We ran r²SCAN on Rh substituting for Al in WAlO4 (C2/m) (1 in 6) and found that its substitution energy is 6.0 eV.
When a neutral Cu interstitial in NaAlPH (P63mc) (72-atom cell) is calculated with r²SCAN (remark: doubtful), the total magnetization of the cell is 0.157 μ_B and the maximum local spin moment is 0.001 μ_B.
When Ni incorporated on the Au sublattice in LaAu$_{2}$ZnGa (#119) (site fraction 1/10) is calculated with HSE, the D(E) averaged from about 0.4 eV below to about 0.4 eV above E$_{F}$ is 0.513 states/eV per atom.
When the RuFeP$_{4}$ (110) surface (#10) (9.7 Å thick) is calculated with SevenNet-0 (machine-learned potential), the specific surface energy is 0.6 J m⁻².
We ran mTASK on a sheet of RaGa$_{2}$Br$_{6}$ (#146) (2 ML) and found that its theoretical E$_{g}$ is 4.7 eV.
We ran DFT-LDA on Mg$_{6}$Sc$_{11}$MnSi$_{12}$ (#38) and found that its D(E) averaged from about 0.4 eV below to about 0.4 eV above E$_{F}$ is 0.436 states/eV per atom, its spin polarization ratio near the Fermi energy is 6.88 % and its maximum local spin moment is 3.879 μ_B.
When WMn$_{2}$Ga (#123) is calculated with r²SCAN (remark: doubtful), the bulk modulus B is 137 GPa.
When HfPdNiAl (#164) is calculated with r²SCAN, the D(E) averaged from about 0.2 eV below to about 0.2 eV above E$_{F}$ is 0.513 states/eV per atom.
When a neutral Na-site vacancy (site 1 of 2) in Na$_{2}$CdSnO$_{4}$ (#10) (32-atom supercell) is calculated with GGA-PBEsol, the total magnetization of the cell is 1 μ_B and the maximum local spin moment is 0.109 μ_B.
We ran DFT-LDA on S incorporated on the I sublattice in TlBr$_{2}$I (#194) (site fraction 1/8) and found that its substitution energy is 1.7 eV.
When the BaOsF$_{6}$ (11-20) surface (#148) (3.7 Å thick) is calculated with r2SCAN+D3(BJ)-ATM, the electron affinity χ is 4.5 eV.
When YNi$_{2}$Zn$_{3}$ (#191) is calculated with GGA-PBEsol, the D(E) averaged from about 0.4 eV below to about 0.4 eV above E$_{F}$ is 0.595 states/eV per atom.